Relaxed structures from a DFT study of an As vacancy near the interface of pseudomorphic In0.5Al0.5As on In0.5Ga0.5As(001)

They can include metastable forms and reference structures, such as a clean host or a free molecule. Learned potentials proposed many of the starting structures, and made any amorphous part.

A periodic cell (Al24As95Ga24In48, charge -3), relaxed in HSE06:
191
Lattice="11.8138 0 0 0 11.8138 0 0 0 35.1779" pbc="T T T"
As 4.31 1.484 0.678
As 10.217 1.482 0.683
As 1.592 4.451 0.685
As 7.5 4.452 0.681
As 4.311 7.391 0.685
As 10.218 7.39 0.68
As 1.594 10.357 0.682
As 7.501 10.358 0.684
Ga 2.953 2.961 2.146
Ga 8.859 2.962 2.145
Ga 2.952 8.868 2.146
Ga 8.86 8.868 2.145
In 5.904 0.011 2.154
In 11.813 0.009 2.156
In 5.906 5.916 2.156
In 11.811 5.917 2.156
As 1.597 1.48 3.625
As 7.503 1.481 3.625
As 4.326 4.422 3.625
As 10.232 4.422 3.624
As 1.597 7.388 3.626
As 7.504 7.388 3.625
As 4.326 10.33 3.623
As 10.233 10.329 3.625
In 0.008 2.948 5.107
In 5.915 2.948 5.108
Ga 2.962 5.899 5.091
Ga 8.87 5.899 5.089
In 0.008 8.855 5.108
In 5.915 8.855 5.107
Ga 2.962 11.805 5.089
Ga 8.868 11.806 5.09
As 4.335 1.448 6.564
As 10.241 1.452 6.566
As 1.607 4.42 6.568
As 7.516 4.421 6.566
As 4.335 7.358 6.567
As 10.242 7.357 6.565
As 1.608 10.328 6.567
As 7.514 10.329 6.568
Ga 2.973 2.926 8.035
Ga 8.879 2.931 8.039
Ga 2.971 8.837 8.038
Ga 8.879 8.836 8.037
In 0.018 5.886 8.058
In 5.927 5.884 8.057
In 0.018 11.792 8.057
In 5.923 11.793 8.059
As 1.617 1.453 9.509
As 7.522 1.456 9.509
As 4.351 4.378 9.502
As 10.251 4.389 9.51
As 1.617 7.36 9.51
As 7.524 7.361 9.51
As 4.343 10.295 9.51
As 10.252 10.293 9.506
In 0.029 2.918 11.008
In 5.935 2.914 11.017
Ga 2.989 5.859 10.973
Ga 8.888 5.87 10.989
In 0.026 8.824 11.009
In 5.932 8.822 11.008
Ga 2.98 11.775 10.99
Ga 8.887 11.773 10.98
As 10.257 1.417 12.443
As 1.638 4.391 12.445
As 4.357 7.309 12.442
As 7.531 10.303 12.449
As 4.353 1.414 12.46
As 7.532 4.399 12.458
As 10.262 7.325 12.457
As 1.626 10.297 12.458
Ga 2.996 2.905 13.942
Ga 8.902 2.9 13.931
Ga 2.993 8.784 13.923
Ga 8.888 8.808 13.933
In 0.052 5.853 13.951
In 5.944 5.857 13.973
In 5.938 11.749 13.967
In 0.034 11.77 13.953
As 1.637 1.427 15.395
As 7.522 1.445 15.386
As 4.353 4.369 15.413
As 10.295 4.35 15.382
As 1.641 7.328 15.408
As 7.541 7.343 15.41
As 4.376 10.204 15.387
As 10.26 10.271 15.386
Ga 3.013 11.706 16.827
In 0.074 2.906 16.924
In 5.952 2.912 16.933
Ga 8.921 5.829 16.857
Ga 3.011 5.857 16.93
In 0.037 8.798 16.892
Ga 8.885 11.761 16.854
In 5.929 8.745 16.973
As 4.364 1.326 18.275
As 10.253 1.408 18.305
As 7.575 4.403 18.325
As 10.276 7.305 18.336
As 1.641 10.273 18.326
As 7.53 10.304 18.332
As 1.689 4.351 18.395
As 4.411 7.216 18.461
Al 3.074 2.766 19.825
Al 8.847 2.847 19.803
Al 3.017 8.794 19.806
Al 8.892 8.813 19.78
In 11.8 11.72 19.794
In 6.028 0.036 19.884
In 0.068 5.844 19.854
In 5.952 5.605 20.076
As 1.526 1.421 21.211
As 10.187 4.416 21.234
As 7.535 7.392 21.234
As 4.314 10.353 21.239
As 1.678 7.33 21.307
As 10.198 10.291 21.251
As 7.372 1.684 21.376
In 4.477 3.93 21.779
Al 8.8 0.092 22.591
Al 2.962 0.073 22.707
In 11.81 2.972 22.691
Al 8.79 5.871 22.746
In 0.023 8.84 22.704
In 5.914 8.862 22.689
Al 3.029 5.878 22.899
As 4.336 1.776 23.874
As 7.291 4.298 23.909
As 10.172 1.508 24.138
As 7.48 10.425 24.122
As 1.476 4.493 24.25
As 10.168 7.418 24.158
As 1.589 10.384 24.154
As 4.321 7.48 24.267
In 5.835 0.223 25.404
Al 2.934 2.966 25.526
Al 8.748 3.071 25.472
In 5.981 5.866 25.513
In 11.782 0.052 25.582
Al 8.816 8.928 25.577
Al 2.949 8.964 25.644
In 11.71 5.967 25.674
As 7.478 1.545 27.015
As 4.284 4.473 27.026
As 4.321 10.499 27.024
As 1.577 1.527 27.063
As 10.112 4.452 27.085
As 1.579 7.445 27.083
As 7.478 7.428 27.055
As 10.188 10.38 27.069
Al 2.934 0.067 28.514
Al 8.816 0.06 28.477
In 5.877 3.002 28.476
In 11.775 3.004 28.49
Al 2.946 5.942 28.49
Al 8.813 5.96 28.524
In 5.876 8.943 28.454
In 11.788 8.91 28.527
As 4.295 1.529 30.001
As 10.185 1.513 29.983
As 1.581 4.472 29.983
As 7.467 4.47 30.001
As 4.295 7.441 29.966
As 10.193 7.419 30.006
As 1.587 10.389 29.999
As 7.486 10.383 29.98
In 5.889 0.037 31.439
In 11.788 0.044 31.441
Al 2.933 2.997 31.441
Al 8.836 2.991 31.436
In 11.801 5.939 31.445
In 5.877 5.958 31.438
Al 2.939 8.895 31.435
Al 8.837 8.903 31.439
As 1.586 1.51 32.927
As 7.494 1.507 32.928
As 4.293 4.465 32.928
As 10.204 4.452 32.925
As 1.592 7.415 32.927
As 7.493 7.418 32.926
As 4.299 10.36 32.925
As 10.203 10.364 32.927
Al 2.942 0.022 34.376
Al 8.849 0.024 34.38
In 5.894 2.982 34.383
In 11.802 2.978 34.39
Al 2.941 5.932 34.384
Al 8.85 5.931 34.376
In 5.896 8.886 34.39
In 11.804 8.885 34.385

A periodic cell (Al24As95Ga24In48, charge +2, net moment 1 μB), relaxed in HSE06:
191
Lattice="11.8138 0 0 0 11.8138 0 0 0 35.1779" pbc="T T T"
As 4.312 1.48 0.692
As 10.218 1.477 0.696
As 1.599 4.454 0.694
As 7.505 4.453 0.695
As 4.311 7.386 0.696
As 10.218 7.385 0.694
As 1.599 10.36 0.695
As 7.506 10.36 0.694
In 5.905 0.007 2.168
In 11.812 0.006 2.17
Ga 2.952 2.961 2.157
Ga 8.859 2.96 2.158
In 5.905 5.913 2.17
In 11.812 5.913 2.169
Ga 2.952 8.867 2.159
Ga 8.859 8.867 2.157
As 1.591 1.484 3.626
As 7.498 1.484 3.627
As 4.318 4.426 3.627
As 10.225 4.426 3.627
As 1.591 7.391 3.627
As 7.498 7.391 3.627
As 4.319 10.332 3.627
As 10.225 10.332 3.627
In 5.904 2.949 5.097
In 11.812 2.949 5.097
Ga 2.952 5.902 5.082
Ga 8.858 5.903 5.082
In 5.904 8.855 5.098
In 11.811 8.856 5.097
Ga 2.951 11.809 5.081
Ga 8.859 11.81 5.082
As 4.317 1.461 6.556
As 10.225 1.461 6.559
As 1.592 4.426 6.558
As 7.498 4.427 6.557
As 4.318 7.366 6.56
As 10.224 7.369 6.557
As 1.591 10.333 6.558
As 7.499 10.333 6.558
Ga 2.951 2.936 8.009
Ga 8.858 2.939 8.009
In 5.905 5.889 8.027
In 11.812 5.892 8.021
Ga 2.951 8.845 8.009
Ga 8.859 8.846 8.009
In 5.904 11.799 8.022
In 11.811 11.797 8.025
As 1.592 1.46 9.491
As 7.497 1.461 9.488
As 4.318 4.397 9.492
As 10.224 4.407 9.487
As 1.589 7.369 9.489
As 7.5 7.369 9.49
As 4.317 10.312 9.487
As 10.224 10.311 9.492
In 11.809 2.929 10.946
Ga 2.951 5.878 10.931
Ga 8.863 5.884 10.938
In 5.905 8.838 10.947
Ga 2.952 11.785 10.938
Ga 8.856 11.789 10.937
In 5.905 2.921 10.957
In 11.81 8.833 10.954
As 4.321 1.426 12.43
As 10.223 1.445 12.417
As 1.586 4.405 12.419
As 7.5 4.406 12.418
As 4.318 7.345 12.409
As 10.224 7.349 12.43
As 1.592 10.309 12.424
As 7.497 10.31 12.422
Ga 2.947 2.913 13.852
Ga 8.857 2.919 13.862
In 0.002 5.874 13.887
In 5.913 5.883 13.87
Ga 2.951 8.81 13.857
Ga 8.858 8.831 13.872
In 5.904 11.759 13.896
In 11.804 11.778 13.873
As 1.591 1.441 15.344
As 7.498 1.445 15.347
As 4.313 4.394 15.327
As 10.213 4.396 15.358
As 1.594 7.354 15.365
As 7.492 7.355 15.362
As 4.33 10.233 15.362
As 10.223 10.297 15.354
Ga 2.936 11.718 16.744
In 5.908 2.939 16.774
In 11.8 2.908 16.794
Ga 2.981 5.871 16.78
Ga 8.859 5.891 16.808
In 11.808 8.825 16.818
Ga 8.857 11.777 16.793
In 5.906 8.771 16.877
As 4.348 1.372 18.206
As 10.227 1.433 18.279
As 1.582 4.44 18.289
As 7.497 4.376 18.288
As 10.218 7.354 18.302
As 1.601 10.294 18.291
As 7.499 10.309 18.289
As 4.309 7.256 18.387
Al 2.661 2.596 19.402
Al 8.876 2.916 19.719
Al 8.857 8.844 19.74
In 11.799 11.76 19.74
In 5.984 5.825 19.841
In 11.77 5.868 19.79
Al 2.974 8.845 19.753
In 5.911 11.764 19.765
As 1.565 1.476 21.238
As 7.501 1.478 21.183
As 10.161 4.418 21.227
As 1.567 7.4 21.209
As 4.296 10.326 21.226
As 10.188 10.335 21.225
As 7.504 7.403 21.265
In 5.993 3.041 22.638
Al 2.97 0.015 22.674
Al 8.857 0.024 22.695
In 11.771 2.987 22.685
Al 8.877 5.948 22.709
In 5.921 8.915 22.708
In 11.798 8.916 22.726
Al 2.684 6.258 23.02
As 4.306 1.587 24.058
As 10.214 1.492 24.157
As 1.578 4.444 24.16
As 7.506 4.511 24.17
As 10.224 7.412 24.172
As 4.357 7.473 24.244
As 1.603 10.397 24.159
As 7.504 10.391 24.167
In 5.904 0.095 25.602
Al 2.975 2.995 25.629
Al 8.859 2.977 25.617
Al 8.859 8.9 25.629
In 11.811 0.036 25.659
In 5.913 5.926 25.712
In 11.798 5.956 25.686
Al 2.944 8.953 25.67
As 1.606 1.533 27.077
As 7.503 1.532 27.085
As 4.301 4.445 27.113
As 10.204 4.444 27.091
As 1.604 7.442 27.098
As 7.512 7.444 27.103
As 4.322 10.421 27.082
As 10.214 10.358 27.092
Al 8.857 0.033 28.548
Al 2.952 0.056 28.559
In 0.003 2.987 28.584
In 5.911 2.981 28.6
Al 2.949 5.948 28.564
Al 8.859 5.944 28.56
In 5.904 8.921 28.577
In 11.807 8.898 28.595
As 4.307 1.499 30.032
As 10.214 1.494 30.012
As 1.599 4.478 30.022
As 7.51 4.476 30.023
As 4.311 7.415 30.01
As 10.215 7.399 30.025
As 1.604 10.387 30.015
As 7.51 10.388 30.021
In 5.906 0.026 31.516
In 11.811 0.028 31.507
Al 2.951 2.986 31.485
Al 8.862 2.979 31.479
In 5.905 5.943 31.505
In 11.811 5.934 31.516
Al 2.952 8.892 31.477
Al 8.858 8.888 31.48
As 1.6 1.512 32.947
As 7.511 1.512 32.947
As 4.309 4.448 32.946
As 10.214 4.438 32.949
As 1.603 7.421 32.945
As 7.509 7.419 32.948
As 4.307 10.347 32.949
As 10.215 10.348 32.946
Al 2.951 0.018 34.405
Al 8.86 0.017 34.405
In 5.905 2.974 34.427
In 11.812 2.97 34.432
Al 2.952 5.927 34.405
Al 8.858 5.924 34.405
In 5.905 8.877 34.431
In 11.812 8.879 34.429

A periodic cell (Al48As192Ga48In96), relaxed in HSE06:
384
Lattice="11.8138 11.8138 0 -11.8138 11.8138 0 0 0 35.1779" pbc="T T T"
As -4.313 4.431 0.691
As 1.594 4.431 0.691
As -1.596 7.384 0.691
As 4.311 7.384 0.691
As -10.22 10.338 0.691
As -4.313 10.338 0.69
As 1.594 10.338 0.691
As 7.501 10.338 0.69
As -7.503 13.291 0.691
As -1.596 13.291 0.691
As 4.311 13.291 0.691
As 10.218 13.291 0.691
As -4.313 16.245 0.691
As 1.594 16.245 0.691
As -1.596 19.197 0.691
As 4.311 19.197 0.691
In -0.001 0 2.156
Ga -2.954 2.954 2.163
Ga 2.953 2.954 2.163
In -5.908 5.907 2.156
In -0.001 5.907 2.156
In 5.906 5.907 2.156
Ga -8.861 8.861 2.162
Ga -2.955 8.861 2.162
Ga 2.953 8.861 2.162
Ga 8.859 8.861 2.162
In -5.907 11.814 2.156
In -0.001 11.814 2.156
In 5.906 11.814 2.156
Ga -2.954 14.768 2.163
Ga 2.953 14.768 2.163
In -0.001 17.721 2.156
As -1.59 4.432 3.627
As 4.316 4.432 3.627
As -4.318 7.383 3.626
As 1.589 7.383 3.626
As -7.497 10.339 3.626
As -1.591 10.339 3.626
As 4.316 10.339 3.626
As 10.223 10.339 3.626
As -10.225 13.289 3.626
As -4.318 13.29 3.627
As 1.588 13.289 3.626
As 7.496 13.29 3.627
As -1.59 16.246 3.627
As 4.316 16.246 3.627
As -4.318 19.196 3.626
As 1.589 19.196 3.626
In -0.001 2.953 5.093
Ga -2.954 5.908 5.094
Ga 2.952 5.908 5.094
In -5.908 8.861 5.093
In -0.001 8.861 5.093
In 5.906 8.861 5.093
Ga -8.861 11.814 5.094
Ga -2.955 11.814 5.094
Ga 2.952 11.814 5.094
Ga 8.859 11.814 5.094
In -5.907 14.768 5.093
In -0.001 14.767 5.093
In 5.906 14.768 5.093
Ga -2.954 17.721 5.094
Ga 2.952 17.721 5.094
In -0.001 20.675 5.093
As -4.318 4.43 6.561
As 1.589 4.43 6.56
As -1.591 7.384 6.56
As 4.316 7.384 6.561
As -10.225 10.337 6.56
As -4.318 10.337 6.561
As 1.589 10.337 6.56
As 7.496 10.337 6.561
As -7.498 13.291 6.56
As -1.591 13.291 6.561
As 4.316 13.291 6.56
As 10.223 13.291 6.561
As -4.318 16.244 6.561
As 1.589 16.244 6.56
As -1.591 19.198 6.56
As 4.316 19.198 6.561
In 0 0.001 8.028
Ga -2.954 2.954 8.028
Ga 2.952 2.954 8.028
In -5.908 5.907 8.028
In -0.001 5.907 8.028
In 5.906 5.907 8.028
Ga -8.861 8.861 8.028
Ga -2.954 8.861 8.028
Ga 2.952 8.861 8.028
Ga 8.859 8.861 8.028
In -5.908 11.814 8.027
In 0 11.815 8.028
In 5.905 11.814 8.027
Ga -2.954 14.768 8.028
Ga 2.952 14.768 8.028
In -0.001 17.721 8.028
As -1.59 4.43 9.495
As 4.316 4.43 9.495
As -4.318 7.384 9.495
As 1.589 7.384 9.495
As -7.498 10.337 9.495
As -1.59 10.338 9.495
As 4.316 10.337 9.495
As 10.223 10.338 9.495
As -10.224 13.291 9.495
As -4.318 13.291 9.495
As 1.59 13.291 9.495
As 7.496 13.291 9.495
As -1.59 16.244 9.495
As 4.316 16.244 9.495
As -4.318 19.198 9.495
As 1.589 19.198 9.495
In 0 2.954 10.963
Ga -2.954 5.907 10.963
Ga 2.953 5.907 10.962
In -5.908 8.86 10.963
In 0 8.861 10.963
In 5.906 8.86 10.963
Ga -8.861 11.814 10.963
Ga -2.954 11.814 10.963
Ga 2.953 11.814 10.963
Ga 8.86 11.814 10.963
In -5.908 14.768 10.963
In 0 14.768 10.963
In 5.906 14.768 10.963
Ga -2.954 17.721 10.963
Ga 2.953 17.721 10.962
In 0 20.674 10.963
As -4.318 4.431 12.43
As 1.59 4.43 12.43
As -1.59 7.384 12.43
As 4.316 7.384 12.43
As -10.225 10.338 12.43
As -4.317 10.337 12.43
As 1.589 10.338 12.43
As 7.496 10.337 12.43
As -7.497 13.29 12.43
As -1.591 13.291 12.43
As 4.317 13.29 12.43
As 10.223 13.291 12.43
As -4.318 16.245 12.43
As 1.59 16.244 12.43
As -1.59 19.197 12.43
As 4.316 19.198 12.43
In -0.001 0 13.898
Ga -2.954 2.954 13.897
Ga 2.953 2.953 13.897
In -5.908 5.907 13.898
In 0 5.907 13.897
In 5.906 5.907 13.898
Ga -8.861 8.861 13.897
Ga -2.954 8.86 13.897
Ga 2.953 8.861 13.897
Ga 8.86 8.86 13.897
In -5.907 11.814 13.898
In -0.001 11.814 13.898
In 5.907 11.814 13.898
Ga -2.954 14.768 13.897
Ga 2.953 14.767 13.897
In 0.001 17.721 13.897
As -1.59 4.429 15.364
As 4.317 4.428 15.364
As -4.318 7.385 15.364
As 1.589 7.385 15.364
As -7.496 10.336 15.365
As -1.59 10.336 15.364
As 4.317 10.336 15.365
As 10.224 10.336 15.364
As -10.225 13.292 15.364
As -4.317 13.292 15.364
As 1.589 13.292 15.364
As 7.496 13.292 15.364
As -1.59 16.243 15.364
As 4.317 16.242 15.364
As -4.318 19.199 15.364
As 1.589 19.199 15.364
In -0.001 2.953 16.834
Ga -2.953 5.907 16.828
Ga 2.953 5.907 16.828
In -5.907 8.861 16.835
In 0 8.861 16.834
In 5.907 8.861 16.835
Ga -8.861 11.814 16.829
Ga -2.954 11.814 16.828
Ga 2.953 11.814 16.829
Ga 8.86 11.814 16.828
In -5.907 14.768 16.835
In 0 14.767 16.834
In 5.907 14.768 16.835
Ga -2.953 17.721 16.828
Ga 2.953 17.721 16.828
In 0 20.674 16.834
As -4.312 4.43 18.3
As 1.595 4.43 18.3
As -1.595 7.384 18.3
As 4.311 7.384 18.3
As -10.219 10.337 18.3
As -4.312 10.337 18.3
As 1.595 10.337 18.3
As 7.502 10.337 18.3
As -7.502 13.291 18.3
As -1.595 13.291 18.3
As 4.312 13.291 18.3
As 10.219 13.291 18.3
As -4.312 16.244 18.3
As 1.595 16.243 18.3
As -1.595 19.198 18.3
As 4.311 19.198 18.3
In 0 0.001 19.765
Al -2.953 2.954 19.762
Al 2.954 2.954 19.761
In -5.907 5.908 19.765
In 0 5.907 19.765
In 5.907 5.907 19.765
Al -8.86 8.861 19.762
Al -2.953 8.861 19.761
Al 2.953 8.861 19.762
Al 8.86 8.861 19.761
In -5.907 11.814 19.765
In 0 11.814 19.765
In 5.907 11.814 19.765
Al -2.953 14.768 19.762
Al 2.954 14.768 19.761
In 0 17.721 19.765
As -1.599 4.43 21.227
As 4.307 4.43 21.227
As -4.307 7.385 21.227
As 1.6 7.385 21.227
As -7.506 10.336 21.227
As -1.6 10.336 21.227
As 4.308 10.336 21.227
As 10.214 10.336 21.227
As -10.214 13.292 21.227
As -4.307 13.292 21.227
As 1.6 13.292 21.227
As 7.507 13.292 21.227
As -1.599 16.243 21.227
As 4.307 16.243 21.227
As -4.307 19.199 21.227
As 1.6 19.199 21.227
In 0 2.954 22.692
Al -2.953 5.907 22.691
Al 2.954 5.908 22.691
In -5.907 8.861 22.693
In 0 8.861 22.693
In 5.907 8.861 22.693
Al -8.86 11.814 22.691
Al -2.953 11.814 22.691
Al 2.954 11.814 22.691
Al 8.861 11.814 22.691
In -5.907 14.768 22.692
In 0 14.768 22.692
In 5.907 14.768 22.692
Al -2.953 17.721 22.691
Al 2.954 17.721 22.691
In 0 20.675 22.693
As -4.307 4.431 24.156
As 1.6 4.431 24.156
As -1.6 7.384 24.156
As 4.307 7.384 24.156
As -10.214 10.338 24.156
As -4.307 10.338 24.156
As 1.6 10.338 24.156
As 7.507 10.338 24.156
As -7.507 13.291 24.156
As -1.6 13.291 24.156
As 4.307 13.291 24.156
As 10.214 13.291 24.156
As -4.307 16.245 24.156
As 1.6 16.245 24.156
As -1.6 19.197 24.156
As 4.307 19.198 24.156
In 0 0.001 25.62
Al -2.953 2.954 25.62
Al 2.954 2.954 25.62
In -5.906 5.907 25.62
In 0 5.907 25.62
In 5.907 5.907 25.62
Al -8.86 8.861 25.62
Al -2.953 8.861 25.62
Al 2.953 8.861 25.62
Al 8.86 8.861 25.62
In -5.907 11.814 25.62
In 0 11.814 25.62
In 5.907 11.814 25.62
Al -2.953 14.768 25.62
Al 2.954 14.768 25.62
In 0 17.721 25.62
As -1.6 4.431 27.084
As 4.307 4.431 27.084
As -4.307 7.384 27.084
As 1.6 7.384 27.084
As -7.507 10.338 27.084
As -1.6 10.338 27.084
As 4.307 10.338 27.084
As 10.214 10.338 27.084
As -10.214 13.291 27.084
As -4.307 13.291 27.084
As 1.6 13.291 27.084
As 7.507 13.291 27.084
As -1.6 16.244 27.084
As 4.307 16.245 27.084
As -4.307 19.198 27.084
As 1.6 19.198 27.084
In 0 2.954 28.548
Al -2.954 5.908 28.548
Al 2.953 5.907 28.548
In -5.907 8.861 28.548
In 0 8.861 28.548
In 5.906 8.861 28.548
Al -8.861 11.814 28.549
Al -2.954 11.814 28.549
Al 2.953 11.814 28.549
Al 8.86 11.814 28.549
In -5.907 14.767 28.548
In 0 14.767 28.548
In 5.906 14.767 28.548
Al -2.954 17.721 28.548
Al 2.953 17.721 28.548
In 0 20.674 28.548
As -4.307 4.431 30.012
As 1.6 4.43 30.012
As -1.6 7.384 30.013
As 4.306 7.384 30.013
As -10.214 10.337 30.012
As -4.307 10.337 30.012
As 1.599 10.337 30.012
As 7.506 10.337 30.012
As -7.507 13.291 30.013
As -1.6 13.291 30.013
As 4.307 13.291 30.013
As 10.214 13.291 30.013
As -4.307 16.244 30.012
As 1.6 16.244 30.012
As -1.6 19.198 30.013
As 4.307 19.198 30.013
In 0 0 31.476
Al -2.954 2.954 31.477
Al 2.953 2.954 31.477
In -5.908 5.907 31.476
In 0 5.907 31.476
In 5.906 5.907 31.476
Al -8.861 8.861 31.477
Al -2.954 8.861 31.477
Al 2.953 8.861 31.477
Al 8.86 8.861 31.477
In -5.907 11.814 31.476
In 0 11.814 31.476
In 5.907 11.814 31.476
Al -2.954 14.768 31.477
Al 2.953 14.768 31.477
In 0 17.721 31.476
As -1.6 4.432 32.942
As 4.306 4.432 32.942
As -4.308 7.383 32.941
As 1.599 7.383 32.941
As -7.507 10.339 32.941
As -1.6 10.339 32.941
As 4.306 10.339 32.941
As 10.213 10.339 32.941
As -10.215 13.29 32.941
As -4.308 13.29 32.941
As 1.599 13.29 32.941
As 7.506 13.29 32.941
As -1.6 16.246 32.942
As 4.307 16.246 32.942
As -4.308 19.197 32.941
As 1.599 19.197 32.941
In -0.001 2.954 34.404
Al -2.954 5.908 34.407
Al 2.953 5.907 34.407
In -5.908 8.861 34.404
In -0.001 8.861 34.404
In 5.906 8.861 34.404
Al -8.861 11.815 34.407
Al -2.954 11.815 34.407
Al 2.953 11.815 34.407
Al 8.86 11.815 34.407
In -5.907 14.767 34.404
In -0.001 14.767 34.404
In 5.906 14.767 34.404
Al -2.954 17.721 34.407
Al 2.953 17.721 34.407
In -0.001 20.675 34.404
